DFT results

- a-SiO2 (4.1 F/nm²), etch step (*O)2SiF2 + ClF3(g) → (*O)SiF3 + *OClF2 (ClF3 breaking the Si-O back bond; once the site has reacted with 1 HF), at the Si that starts bonded to F at 1.56, F at 1.57, O at 1.60 and O at 1.60 Å, whose 1.60 Å bond breaks, 1.45 nm² cell: rev-vdW-DF2//r²SCAN+rVV10 (remark: r2SCAN+rVV10 missed its lab check on barriers; a lower path may exist; one patch of a glass that a learned potential made; one site of one small amorphous model; the surface is metastable, as it has a lower form) activation energy Ea with respect to the adsorbed reactant state 0.63 eV, E(TS) − E(separated reactants) 0.26 eV, backward barrier 0.59 eV, Ea,overall (largest value of later-state energy minus earlier-state energy) 0.63 eV
- amorphous Si3N4 surface terminated with 4.3 NH2 and 4.3 NH per nm², etch step (*N)2(*NH)SiF + HF(g) + NH3(g) → (*N)2SiF2 + *NH2 + NH3(g) (HF breaking the Si-N back bond (to *NH), with NH3 as the proton's relay), at the Si that starts bonded to F at 1.61, N at 1.70, N at 1.78 and N at 1.82 Å, whose 1.70 Å bond breaks, 1.16 nm² cell: r²SCAN+rVV10 (remark: this method missed its lab check on barriers; a barrierless path may exist; a higher saddle may lie on the way; its edge-sharing tetrahedra may be unusually reactive; one patch of a glass that a learned potential made; one site of one small amorphous model; other bonds change too; the saddle covers only a later part of the step; the saddle may be that of another motion; the surface is metastable, as it has a lower form) activation energy relative to the start of the reaction path 4.25 eV, E(TS) − E(separated reactants) 1.06 eV, overall energy barrier (largest increase from any state to a subsequent one, including desorption) 4.34 eV
- H-covered Si0.25Ge0.75(001)-2×1, strained to the lattice of Si (−3.0%), reaction H* + H* → H2(g) (recombinative desorption) at neighbouring atoms of two dimers in one row (Si-H and Si-H), 2.36 nm² cell: rev-vdW-DF2//r²SCAN+rVV10 (remark: r2SCAN+rVV10 missed its lab check on barriers; its electronic state is in doubt; one random arrangement of the alloy) energy barrier 2.12 eV, reverse activation energy relative to the adsorbed products -0.08 eV
- (001)-oriented silicon with a chemisorbed hydrogen adlayer (2×1 reconstruction), reaction GeH3SiH3(g) + H* → GeH3* + SiH4(g) (exchange with a surface group; the molecule's Ge atom gives one of its own H atoms to the leaving group, and takes the surface's) at a surface Si atom, 2.36 nm² cell: rev-vdW-DF2//r²SCAN+rVV10 (remark: not checked against measurements) reaction barrier with respect to the adsorbed initial state 1.46 eV, ΔE‡ relative to separated reactants 1.08 eV, reverse activation energy relative to the adsorbed products 1.56 eV, overall energy barrier including desorption (largest rise from any state to a subsequent one) 1.46 eV
- bare HfO2(-111) in the monoclinic phase, reaction H2O → OH* + H* (dissociative adsorption), 1.31 nm² cell: RPBE//r²SCAN+rVV10 (remark: r2SCAN+rVV10 missed its lab check on barriers; a lower path may exist) reaction barrier with respect to the adsorbed initial state 0.26 eV, ΔE‡ relative to separated reactants -0.42 eV, reverse activation barrier Ea,r 0.34 eV
- adsorbate-free GaAs(110), reaction PH2C(CH3)3(g) → PHC(CH3)3* + H* (dissociative adsorption; PHC(CH3)3 goes to the Ga atom and H to the As atom) at two bonded surface atoms (bare Ga and bare As), 1.35 nm² cell: rev-vdW-DF2//r²SCAN+rVV10 (remark: r2SCAN+rVV10 missed its lab check on barriers) energy barrier measured from the adsorbed state 1.42 eV, apparent activation energy (TS relative to the separated reactants) 0.42 eV, reverse activation barrier Ea(rev) 0.88 eV
- (10-10) face of GaN with one F adsorbed on each topmost Ga site and one H on each topmost N site, etch step *GaF + *N + HF(g) + HF(g) → *GaF-F + *N-H + HF(g) (HF splitting its H-F bond over GaF and N, with a second HF as the proton's relay), 0.99 nm² cell: r²SCAN+rVV10 (remark: not checked against measurements; a higher saddle may lie on the way; a lower path may exist; the molecule first splits at other atoms; the saddle covers only a later part of the step) activation energy Ea with respect to the adsorbed reactant state 1.89 eV, E(TS) − E(separated reactants) 0.69 eV
- InAs (110) surface, otherwise clean, reaction H2(g) + CH3* → H* + CH4(g) (exchange with a surface group; the molecule's H atom bonds to the surface group's C atom, and the rest of the molecule stays on the surface) at a surface In atom, a neighbouring As bears H, 1.57 nm² cell: RPBE//r²SCAN+rVV10 (remark: not checked against measurements) energy barrier measured from the adsorbed state 1.38 eV, apparent activation energy (TS relative to the separated reactants) 1.44 eV, reverse activation energy from the adsorbed products 1.60 eV, overall energy barrier including desorption (largest rise from any state to a later one) 1.44 eV
- Ge(001) surface with a 2×1 surface unit cell and H termination, reaction CH3(g) + H* → CH4(g) (abstraction by a radical) at a surface Ge atom, 2.56 nm² cell: HSE06-D3(BJ)//r²SCAN+rVV10 with a ωB97M-V cluster correction (remark: r2SCAN+rVV10 missed its lab check on barriers) energy barrier measured from the adsorbed state 0.12 eV, apparent activation energy (TS relative to the separated reactants) -0.05 eV, reverse activation energy from the adsorbed products 1.72 eV, overall energy barrier including desorption (largest rise from any state to a later one) 0.15 eV
- a-Si:H with 10 at.% H (H12Si108 model), reaction Si-Si + H2S → Si-SH + H-Si of one molecule with one Si-Si bond, at one 2.39 Å bond picked for a low transition state, with the attacked Si bonded to 4 Si, and the leaving Si to 4 Si at angles of 94°, 120° and 124° to the bond: rev-vdW-DF2 on r²SCAN+rVV10 geometries (remark: barely checked against measurements; a learned potential made the glass; other bonds change too; probably about 0.2 eV too low, to judge by coupled cluster on molecules) barrier to reaction from the molecule's energetically most favourable state beside the bond 0.73 eV
- AlN(10-10), with one NH2 on each top Al and one H on each top N, reaction N-H* + N-Al(NH2)2* → (N)2Al(NH2)* + NH3 (condensation; following N-H* + AlMe3 → N-AlMe2* + CH4 and then N-AlMe2* + NH3 → N-AlMe(NH2)* + CH4 and then N-AlMe(NH2)* + NH3 → N-Al(NH2)2* + CH4; the grafted Al is bonded to one N and one NH2 of the surface), 0.93 nm² cell: HSE06-D3(BJ)//r²SCAN+rVV10 (remark: not checked against measurements; may be largely strain) energy barrier 0.60 eV, reverse activation energy relative to the adsorbed products 0.28 eV
- (100) surface of Si0.5Ge0.5 in the 2×1 reconstruction with one H at each end of every dimer, etch step (*Ge)2(*SiH)Ge• + CH3Cl(g) → (*Ge)2(*SiH)GeCl + CH3(g) (the dangling bond taking Cl from CH3Cl), 1.22 nm² cell: rev-vdW-DF2//r²SCAN+rVV10 (remark: r2SCAN+rVV10 missed its lab check on barriers; one random arrangement of the alloy; semilocal DFT tends to lower or remove radicals' barriers) activation energy Ea with respect to the adsorbed reactant state 0.45 eV, E(TS) − E(separated reactants) 0.20 eV, reverse activation energy relative to the adsorbed products 0.16 eV, overall energy barrier (largest increase from any state to a subsequent one, including desorption) 0.45 eV
- otherwise hydrogen-covered (0001) face of 4H-SiC with bilayer steps, reaction SiH3* + H* → SiH2* + H2(g) (elimination from an adsorbed fragment; the group's H leaves with the other site's H) at an atom of a step's edge and a top atom bonded to it (C-SiH3 and Si-H), 2.62 nm² cell: r²SCAN+rVV10 (remark: not checked against measurements) activation energy from the start of the reaction path 3.11 eV, reverse activation energy from the adsorbed products 1.25 eV
- β-Ga2O3(010) slab with a fluorinated surface holding 11.6 F per nm², ligand transfer F* + CH3COCl → Cl* + CH3COF, which hands Cl to a top Ga atom (originally bonded to 3 F and 2 O), 1.37 nm² cell: rev-vdW-DF2//r²SCAN+rVV10 (remark: r2SCAN+rVV10 missed its lab check on barriers; a lower path may exist; the barrier may be largely the molecule's release from another site; the saddle covers only part of the step; the surface is metastable, as it has a lower form) energy barrier from the adsorbed state 0.29 eV, energy of the transition state relative to the isolated reactants -0.68 eV
- bare Al(111), reaction AlMe2(OiPr) → AlMe(OiPr)* + Me* (dissociative adsorption), 1.10 nm² cell: rev-vdW-DF2//r²SCAN+rVV10 (remark: r2SCAN+rVV10 missed its lab check on barriers) energy barrier measured from the adsorbed state 0.58 eV, apparent activation energy (TS relative to the separated reactants) -0.94 eV, reverse activation barrier Ea(rev) 0.12 eV
- fluorinated bixbyite In2O3(111) with 3.4 F/nm², ligand transfer F* + HCl → Cl* + HF, which hands Cl to a top In atom (originally bonded to 3 O and 3 F), 1.78 nm² cell: ωB97M-V//r²SCAN+rVV10 (remark: r2SCAN+rVV10 missed its lab check on barriers; a barrierless path may exist; the reagent may bind far more strongly at the surface's O) energy barrier from the adsorbed state 0.40 eV, overall barrier including desorption (largest rise from any state to a later one) 1.00 eV